Calculated properties

compound & case & method & remark & result \\
\hline
dissociation of adsorbed MoO(OH)Br2 into MoO2Br2* and H* on Si-terminated t-MoSi2(112) (tetragonal) & - & RPBE//rev-vdW-DF2 & this method puts whole depositions too far uphill; the surface itself rearranges & reaction energy with each species adsorbed separately -0.27 eV \\
one Rh atom on free-standing monolayer h-BN with a 21.8° tilt boundary of pentagons and heptagons, with N-N bonds & - & rev-vdW-DF2 on r2SCAN+rVV10 geometries & not checked against measurements; the highest hop lies on one face, not in the crossing & out-of-plane diffusion barrier across the sheet from the top side, from the landing site 1.17 eV; E_a for penetration of the sheet from below, from the landing site 1.68 eV \\
GaN (wurtzite), Y content 33.3% of cation sites & (0001) film, -1% epitaxial strain, one Ga32Y16N48 SQS supercell & r2SCAN+rVV10 & - & average AIM (Bader) charge of Ga 1.62 e; average AIM (Bader) charge of Y 1.97 e; average AIM (Bader) charge of N -1.74 e \\
one Rh atom on free-standing pristine monolayer 1H-MoSe2 & - & rev-vdW-DF2 on r2SCAN+rVV10 geometries & the same calculation in r2SCAN+rVV10 missed its lab check & E_bind at the most favourable binding site, free-atom reference, positive when bound 3.01 eV; transition-state energy for penetration relative to the free atom -1.09 eV \\
surface decomposition of SiH2F* to SiHF* + H* on the Si termination of TiSi2(111) in the C54 phase & - & RPBE//rev-vdW-DF2 & - & activation barrier relative to the adsorbed reactant 0.19 eV \\
bare W(110) versus amorphous Si3N4 with 4.3 NH2 and 4.3 NH per nm² & initial uptake of tetrakis(dimethylamido)molybdenum after the inhibitor acetylacetone (enol) (100 Pa; a layer with a one-molecule gap in each cell wherever it stays), precursor at 10 Pa & transition-state theory on r2SCAN+rVV10 (no better than guessing on published processes) & this method missed its lab check on sticking probabilities; first steps on ideal surfaces, not a film's selectivity; one patch of a glass that a learned potential made; the reference surface relaxed to a lower form; the slab has a lower form; this approach missed its lab check on selectivity; uptake on W(110) may be too high & log10 uptake rate on W(110) minus log10 uptake rate on Si3N4 at 150 °C 1.2; log10 uptake rate on W(110) minus log10 uptake rate on Si3N4 at 250 °C 0.3; log10 uptake rate on W(110) minus log10 uptake rate on Si3N4 at 350 °C -0.3 \\
bare W(110) & HfCl4 adsorbed on a full inhibitor layer of thiophene (bound by thiophene → C4H4S*; 2.7 per nm²), less one molecule per cell,, 1.48 nm² cell & transition-state theory on rev-vdW-DF2//r2SCAN+rVV10 & not checked against measurements; with estimated vibrations & Arrhenius parameter E_a of molecular desorption at 250 °C 2.25 eV; 150 °C rate constant for desorption as the intact molecule, as log10(k/s⁻¹) -8.5; 250 °C rate constant for desorption as the intact molecule, as log10(k/s⁻¹) -3.3; 350 °C rate constant for desorption as the intact molecule, as log10(k/s⁻¹) 0.1 \\
amorphous HfO2 surface with an OH density of 6.7 nm⁻² & reaction [C2H3O2]* + HfCp2Cl2 → Cl* + [C2H3O2]Hf(C5H5)2Cl* (HfCp2Cl2 = dichlorobis(cyclopentadienyl)hafnium) at a full inhibitor layer of acetic acid (bound by AcOH + OH* → C2H3O2* + H2O; 6.7 per nm²), less one molecule per cell,, surface cell area 1.19 nm², p = 10 Pa & transition-state theory on optB88-vdW//r2SCAN+rVV10 & not checked against measurements; an unconfirmed saddle; one patch of a glass that a learned potential made; the product can fall back, so it assumes a further step that takes 1 s; with estimated vibrations & log10 of the net rate per site in s⁻¹ at 150 °C, for this reaction in the absence of competing ones -14.5; log10 of the net rate per site in s⁻¹ at 250 °C, for this reaction in the absence of competing ones -14.4; log10 of the net rate per site in s⁻¹ at 350 °C, for this reaction in the absence of competing ones -14.2 \\